First-principles data

With rev-vdW-DF2//r²SCAN+rVV10, we obtain for the removal of one surface atom as GeO(g) on Ge(100)-(2×1) with singly H-capped dimer atoms and 1.6 O/nm² adsorbed (1.28 nm² cell) (remark: not checked against measurements; a rebuilt layer, which a real surface needn't reach; an upper bound) a ΔE_rem (minimum over sites found, any ligands supplied by the surface) of 3.23 eV.
Calculations on the removal of one surface atom as Si(g) on initially clean Si(100)-p(2×2) with buckled dimers after adsorption of 13.5 S atoms per nm² (1.18 nm² cell) with RPBE//r²SCAN+rVV10 (remark: not checked against measurements; a rebuilt layer, which a real surface needn't reach; an upper bound) yield a ΔE_rem (minimum over sites found, any ligands supplied by the surface) of 6.77 eV.